{"formula": "ZnSc2Se4", "sg": "Fd-3m", "xc": "DFT-r2SCAN", "net spin moment [Bohr magnetons per atom]": 0.0}
{"formula": "CsCrN2", "sg": "Fd-3m", "xc": "DFT-r2SCAN", "net spin moment [Bohr magnetons per atom]": 0.2}
{"formula": "MnTiN2", "sg": "#33", "xc": "DFT-r2SCAN", "net spin moment [Bohr magnetons per atom]": 0.0}
{"formula": "BaV2Sb2", "sg": "Pnma", "xc": "DFT-r2SCAN", "net spin moment [Bohr magnetons per atom]": 1.2}
{"formula": "SbBSeS3", "sg": "Cmcm", "xc": "r2SCAN+rVV10", "net spin moment [Bohr magnetons per atom]": 0.0}
{"formula": "Cs2Au2Sn", "sg": "#43", "xc": "HSEsol", "net spin moment [Bohr magnetons per atom]": 0.0}
{"formula": "HfZr3C2", "sg": "P4332", "xc": "DFT-r2SCAN", "net spin moment [Bohr magnetons per atom]": 0.0}
{"formula": "PtVO2", "sg": "#6", "xc": "r2SCAN+U", "remark": "the magnetic order is undecided", "net spin moment [Bohr magnetons per atom]": 0.2}
{"formula": "La2NiInO6", "sg": "#193", "xc": "r2SCAN+U", "remark": "the magnetic order is undecided", "net spin moment [Bohr magnetons per atom]": 0.0}
{"formula": "Sr8Fe3Ga4CrP4O12", "sg": "#111", "xc": "DFT-r2SCAN", "remark": "the magnetic order is undecided", "net spin moment [Bohr magnetons per atom]": 0.0}
{"formula": "CsGa3Te8Cl12", "sg": "#1", "xc": "r2SCAN+rVV10", "net spin moment [Bohr magnetons per atom]": 0.0}
{"formula": "LuCoC", "sg": "#14", "xc": "DFT-PBEsol", "net spin moment [Bohr magnetons per atom]": 0.0}
{"formula": "YCo4Ir", "sg": "#187", "xc": "DFT-r2SCAN", "net spin moment [Bohr magnetons per atom]": 1.3}
{"formula": "V14Mo31N48", "sg": "#162", "xc": "DFT-r2SCAN", "net spin moment [Bohr magnetons per atom]": 0.0}
{"formula": "Co2Pd2Zn3", "sg": "#139", "xc": "DFT-r2SCAN", "net spin moment [Bohr magnetons per atom]": 0.5}
{"formula": "MnGa2Si3", "sg": "#3", "xc": "DFT-r2SCAN", "net spin moment [Bohr magnetons per atom]": 0.0}